Simulation summary

r2SCAN+rVV10 gives the band of the bend of OH bonded to Si (5 modes per cell) at the reacting site before the step O-H* + MoO2Cl2 → O-MoO2Cl* + HCl on Si(111) with a full monolayer of OH groups in on-top sites (1.2 nm² cell) (remark: an idealized termination) a harmonic vibrational frequency of the band's lowest mode of 908 cm⁻¹ and an upper end of the band's harmonic frequency range of 930 cm⁻¹.

r2SCAN+rVV10 predicts that the band of the bend of CH bonded to two C and Co (the 5th highest in wavenumber of 6 such; 2 modes per cell) at the reacting site after the step CoCp(CO)2 → Co(C5H5)(CO)* + CO* on pristine Rh(111) slab (1.0 nm² cell) (remark: such values missed their lab check in r2SCAN+rVV10; the product may have lower forms) has a harmonic vibrational frequency of the band's lowest mode of 920 cm⁻¹ and an upper end of the band's harmonic frequency range of 934 cm⁻¹.

r2SCAN+rVV10 predicts that the band of the Si-C stretch of CH3 bonded to Si (mixed with the rock of CH3 bonded to Si; 2 modes per cell) at the reacting site after the step O-H* + O-SiMe2(NMe2)* → (O)2SiMe2* + HNMe2 (earlier: SiMe2(NMe2)2 binds at O-H and loses NMe2 as HNMe2) on amorphous InGaZnO4 surface model (OH coverage = 6.9 nm⁻²) (1.2 nm² cell) (remark: such values missed their lab check in r2SCAN+rVV10; one small patch, and a learned potential made the glass; the product may have lower forms) has a harmonic vibrational frequency of the band's lowest mode of 661 cm⁻¹ and an upper end of the band's harmonic frequency range of 688 cm⁻¹.

r2SCAN+rVV10 predicts that the band of the rock of CH3 bonded to Si (mixed with the antisymmetric Si-C stretch of CH3 bonded to Si; the 2nd highest in wavenumber of 3 such; 2 modes per cell) at the reacting site after the step O-H* + SiMe3(NMe2) → O-SiMe3* + HNMe2 on α-quartz SiO2(10-10) with a vicinal silanol density of 7.6 nm⁻² (1.3 nm² cell) (remark: such values missed their lab check in r2SCAN+rVV10; the product may have lower forms) has a harmonic vibrational frequency of the band's lowest mode of 767 cm⁻¹ and an upper end of the band's harmonic frequency range of 771 cm⁻¹.

r2SCAN+rVV10 gives the band of the antisymmetric Si-C stretch of CH3 bonded to Si (mixed with the rock of CH3 bonded to Si; 2 modes per cell) at the reacting site after the step N-H* + SiMe3(NMe2) → N-SiMe3* + HNMe2 on GaN(10-10), with one NH2 on each top Ga and one H on each top N (1.0 nm² cell) (remark: the product may have lower forms) a harmonic vibrational frequency of the band's lowest mode of 672 cm⁻¹ and an upper end of the band's harmonic frequency range of 687 cm⁻¹.

r2SCAN+rVV10 gives the band of the Si-N stretch of NH2 bonded to Si (mixed with the motion of the slab's own bonds; 3 modes per cell) at the reacting site after the step N-H* + SiMe3(NMe2) → N-SiMe2(NMe2)* + CH4 on NH2/NH-terminated β-Si3N4(0001) (6.0 NH2 nm⁻², 6.0 NH nm⁻²) (1.5 nm² cell) (remark: such values missed their lab check in r2SCAN+rVV10; the product may have lower forms) a harmonic vibrational frequency of the band's lowest mode of 829 cm⁻¹ and an upper end of the band's harmonic frequency range of 859 cm⁻¹.

r2SCAN+rVV10 gives the band of the umbrella of CH3 bonded to N (mixed with the antisymmetric deformation of CH3 bonded to N; 2 modes per cell) at the reacting site before the step NMe2* → MeN=CH2* + H* (earlier: NMe2 is adsorbed alone) on pristine Ru(0001) slab (1.0 nm² cell) (remark: such values missed their lab check in r2SCAN+rVV10) a harmonic vibrational frequency of the band's lowest mode of 1423 cm⁻¹ and an upper end of the band's harmonic frequency range of 1449 cm⁻¹.

r2SCAN+rVV10 predicts that the band of the antisymmetric deformation of CH3 bonded to N (the higher in wavenumber of 2 such; 2 modes per cell) at the reacting site before the step NMe2* → MeN=CH2* + H* (earlier: NMe2 is adsorbed alone) on pristine Mo(110) slab (1.1 nm² cell) (remark: such values missed their lab check in r2SCAN+rVV10) has a harmonic vibrational frequency of the band's lowest mode of 1466 cm⁻¹ and an upper end of the band's harmonic frequency range of 1477 cm⁻¹.